Computed values

When alpha-Ga2O3 (R-3c) (-3.6% biaxial strain in the (10-10) plane, other dimensions held) is calculated with DFT-r2SCAN, the E_strained − E_unstrained is 45.37 meV/atom and the average in-plane stress (tensile positive) is -22.68 GPa. When BeZnSe2 (#115) (+2% uniaxial deformation along [001], cell otherwise fixed) is calculated with DFT-HSE06, the calculated band-gap energy is 3.38 eV. We ran SevenNet-l3i5 (machine-learned potential) on Sr2PtO4 (#65) and found that its formation enthalpy is -1.86 eV/atom. We ran optB88-vdW on stannite Cu2ZnSiTe4 (#121) (at 6 GPa) and found that its atomic volume is 25.5 Å³/atom. When MnIr2Al3 (P4/mmm) is calculated with DFT-HSE06 (remark: doubtful: it relaxed to a cell whose proportions differ from the given one's by over 8%), the calculated band-gap energy is 0.00 eV. When LaInS2 (R3m) is calculated with DFT-HSE06, the calculated minimum direct band gap is 2.794 eV. We ran DFT-PBEsol on Sr2ZnS2F2 (P-4m2) and found that its formation enthalpy is -2.52 eV/atom. We ran HISS on Nb2W4Mo3 (#164) and found that its calculated band-gap energy is 0.00 eV. When Cs2SrMnI2Br4 (#139) is calculated with DFT-r2SCAN (remark: doubtful: the cell and its end members may not have kept one structure), the alloy formation enthalpy from the Fm-3m parent compounds Cs2SrMnBr6 and Cs2SrMnI6 is 6.061 meV/atom. We ran DFT-PBEsol on CuAl2Se3I (Cm) and found that its average electron effective mass is 0.17 m0. When LiYTe2 (#156) is calculated with MS2, the atomic volume is 31.1 Å³/atom. We ran DFT-r2SCAN on MgCuO2 (Cmme) (+3% uniaxial strain along [010]) and found that its calculated band-gap energy is 0.00 eV.